1. CuAl₇ (space group Fm-3m, #225), neutral Al vacancy (V_Al) (next to 10 Al and 2 Cu), 64-atom cell, Al-rich: rev-vdW-DF2 (remark: doubtful: it includes the strain energy of another functional's geometry) ΔE_f 0.59 eV
2. BaPd2P4 (space group I4/mmm): PBEsol V/N 19.4 Å^3/atom
3. WSSe, Sb incorporated on the W sublattice (Sb_W) (next to 4 S and 2 Se) in a sheet, 25% Sb: LDA (remark: doubtful) WF 5.38 eV
4. CoAgRu (space group P2/m, #10): MACE-MPA-0 (machine-learned potential) V/N 14.3 Å^3/atom
5. TiIr₂RhAl₄ (space group R-3m, #166): PBEsol (remark: not the ground state) near-Fermi-level density of states (DOS, window half-width ≈ 0.4 eV) 0.622 states/eV per atom, spin polarization around the Fermi energy 24.38 %, maximum atom-resolved spin moment 0.802 μB
6. Zr3Pt4Sb4 (space group I-42m), neutral Zr vacancy (site 2 of 2), 33-atom cell, from the pure elements: PBEsol ΔE_f 4.34 eV
7. CoPt₈ (space group I4/mmm, #139), (100) surface plane, 4.1 Å film: PBEsol+SOC (remark: doubtful) near-Fermi-level density of states (DOS, window half-width ≈ 0.2 eV) 1.774 states/eV per atom, maximum atom-resolved spin moment 1.974 μB, max. abs. orbital moment on a single atom 0.072 μB
8. Y₃Cu₂Ga₇ (space group C2/m, #12), Si incorporated on the Ga sublattice (Si_Ga) (7-fold site), 1 in 21: PBEsol near-Fermi-level density of states (DOS, window half-width ≈ 0.4 eV) 0.301 states/eV per atom